{"compound": "*CH3CH2O → *CH3CHO + *H over Ru(0001)", "method": "RPBE//rev-vdW-DF2", "remark": "not checked against measurements", "ΔEr (each adsorbed species calculated separately) [eV]": 0.20}
{"compound": "t-HfO2 (100) slab in vacuum (P42/nmc, 8 cation layers)", "system": "3.6 × 3.6 × 5.2 Å cell setting, +3% equibiaxial strain, adsorbate-free", "method": "r²SCAN+rVV10", "remark": "this method missed its lab check; the film left that phase as it relaxed, and what it became depends on the search", "bulk-referenced out-of-plane strain between cation planes 1 and 2 (labeled from the surface, two-face average) [%]": -38.9, "bulk-referenced out-of-plane strain between cation planes 2 and 3 (labeled from the surface, two-face average) [%]": 43.4, "bulk-referenced out-of-plane strain between cation planes 3 and 4 (labeled from the surface, two-face average) [%]": -31.3, "bulk-referenced out-of-plane strain between cation planes 4 and 5 (labeled from the surface, two-face average) [%]": 38.3}